With r²SCAN, we obtain for a (001) slab of V2Ru [No. 63] (6.3 Å thin film) a calculated E_gap of 0.00 eV.
Calculations on KGaTe2 [C2/m] with HSE06 yield a calculated E_gap of 0.31 eV.
Calculations on the (100) surface of MgPb4Se5 [C2/m] (12.2 Å film) with HSE06 yield a calculated E_gap of 1.51 eV.
With HISS, we obtain for Ca2Mg10AlIn2Ga [C2] a calculated E_gap of 0.00 eV.
With vdW-DF3-opt2, we obtain for Rb2SrSn2S4 [No. 12] a calculated E_gap of 0.87 eV.
With HISS, we obtain for a (10-10) slab of PtAu [No. 194] (7.3 Å thin film) a calculated E_gap of 0.00 eV. In experiments on bulk Au0.5Pt0.5 (alloy), the band gap is 0 eV (metallic, no gap).
With PBEsol, we obtain for CrCo4Rh4 [No. 8] (remark: doubtful) a calculated E_gap of 0.00 eV.
Calculations on Ba2TlPCl2 [P-6m2] with PBE0@PBE yield a calculated E_gap of 2.01 eV.
With r²SCAN, we obtain for the (11-20) surface of Mo4GaGeC2 [P-6m2] (6.2 Å film) a calculated E_gap of 0.00 eV.
Calculations on a (100) film of PdAu4In (~9 Å thick, indexed on the ordered crystal's axes, outermost Au replaced by Cu) with HSE06 yield a calculated E_gap of 0.00 eV.
With HSE06, we obtain for the (100) surface of YMoO3 [Pnma] (11.8 Å film) (remark: not the ground state) a calculated E_gap of 1.21 eV.
With r²SCAN+rVV10, we obtain for C54 TiGe2 a calculated E_gap of 0.00 eV. When it is measured, the band gap is 0 eV (metallic, no gap).